DFT results

compound & symmetry & functional & average distance from the Ni site to its 11 nearest neighbors [Å] \\
\hline
Sn$_{4}$NiAuPd$_{4}$ & Pm & r2SCAN meta-GGA & 2.829 \\